First-principles data

| Compound | Symmetry | Case | Method | Remark | Result |
|---|---|---|---|---|---|
| BiSe | P2_1/c, no. 14 | - | DFT-LDA | - | electronic DOS in a window of about ±0.2 eV centered on the Fermi energy 0.332 states/eV per atom; G_VRH 13.21 GPa; Young's modulus (Voigt–Reuss–Hill average) 35.34 GPa; energy relative to the P-3m1 phase 141.7 meV/atom; VRH Poisson's ratio 0.337; longitudinal sound velocity v_l (polycrystalline) 2.558 km/s |
| SrCo2P2 | I4/mmm | -0.8% uniaxial strain along [001] | DFT-LDA | - | electronic DOS in a window of about ±0.2 eV centered on the Fermi energy 0.897 states/eV per atom; spin polarisation in the vicinity of the Fermi level 10.72 %; largest single-site spin moment (m_max) 0.148 μB |
| ordered Ta0.5Nb0.5Co3 | P4/mmm, no. 123 | under +2.25% shear between [110] and [001] | DFT (PBE) | doubtful: the differences between the cells may be largely numerical noise or rounding | electronic DOS in a window of about ±0.2 eV centered on the Fermi energy 1.028 states/eV per atom |
| ordered PbSi1.5Ge0.5C2 | P3m1, no. 156 | - | DFT (PBE) | - | electronic DOS in a window of about ±0.2 eV centered on the Fermi energy 0.155 states/eV per atom |
| B2 CoAl | - | pressurized to 6 GPa | DFT (PBE) | - | electronic DOS in a window of about ±0.2 eV centered on the Fermi energy 0.401 states/eV per atom; average Fermi velocity 2.946 10⁵ m/s; Drude ħω_p (rms average over x, y and z) 4.023 eV; orientation-averaged ρλ product 17.05 10⁻¹⁶ Ω m² |
| Pt2Pd3Ge2Sn3 | P3m1 | at 4 GPa | SCAN | - | electronic DOS in a window of about ±0.2 eV centered on the Fermi energy 0.440 states/eV per atom |
| Pt2Ge | P6_3/mmc, no. 194 | - | TPSS | - | electronic DOS in a window of about ±0.2 eV centered on the Fermi energy 0.512 states/eV per atom |
| ZnHgS2 | R-3m | - | r2SCAN+rVV10+SOC | - | electronic DOS in a window of about ±0.2 eV centered on the Fermi energy 0.217 states/eV per atom; average Fermi velocity 4.116 10⁵ m/s |
| Zr6NiZn | Pm-3, no. 200 | +0.8% axial strain in the [111] direction | DFT (PBEsol) | - | electronic DOS in a window of about ±0.2 eV centered on the Fermi energy 1.285 states/eV per atom; ΔE vs. the undeformed cell 0.131 meV/atom; applied uniaxial stress (σ > 0 for tension) 0.321 GPa |
| TaWCo4 | F-43m, no. 216 | ferromagnetic | PW91 | - | electronic DOS in a window of about ±0.2 eV centered on the Fermi energy 1.629 states/eV per atom; spin polarisation in the vicinity of the Fermi level -18.70 %; largest single-site spin moment (m_max) 0.375 μB |
| Ni4AgCuSn2 | R-3m, no. 166 | under biaxial strain of -1.5% in the (10-10) plane | DFT (PBEsol) | - | electronic DOS in a window of about ±0.2 eV centered on the Fermi energy 0.600 states/eV per atom |
| C15 CaPd2 | Fd-3m | at 3 GPa | DFT (r2SCAN) | - | electronic DOS in a window of about ±0.2 eV centered on the Fermi energy 0.503 states/eV per atom |
| PbCdSSe | P4/mmm, no. 123 | - | DFT-LDA | - | electronic DOS in a window of about ±0.2 eV centered on the Fermi energy 0.164 states/eV per atom; average Fermi velocity 6.423 10⁵ m/s |
| ordered Hf0.5Ti0.5GeSi | C2, no. 5 | -0.8% axial strain in the [001] direction | DFT (r2SCAN) | - | electronic DOS in a window of about ±0.2 eV centered on the Fermi energy 0.319 states/eV per atom; ΔE vs. the undeformed cell 1.036 meV/atom; applied uniaxial stress (σ > 0 for tension) -2.451 GPa |
| CuIn | P-6m2, no. 187 | - | DFT (PBEsol) | - | electronic DOS in a window of about ±0.2 eV centered on the Fermi energy 0.299 states/eV per atom |
| HfTaCSi | R3m, no. 160 | - | LAK | - | electronic DOS in a window of about ±0.2 eV centered on the Fermi energy 0.626 states/eV per atom; average Fermi velocity 4.210 10⁵ m/s |